Simulation summary

Within GGA-PBEsol, orthorhombic SrPb3S4 [Cmmm] is found to have a calculated Eg of 0.6 eV.
Within HSE12, orthorhombic Ga2AlP2As [Imm2] is found to have a calculated Eg of 2.4 eV.
rhombohedral KClF6 [R-3] (under uniaxial strain of +2.25% in the [11-20] direction) was studied in HISS, where its calculated Eg equals 4.9 eV.
Within GGA-PBEsol, triclinic Hg6S2TeSe3 [P1] is found to have a calculated Eg of 0.0 eV.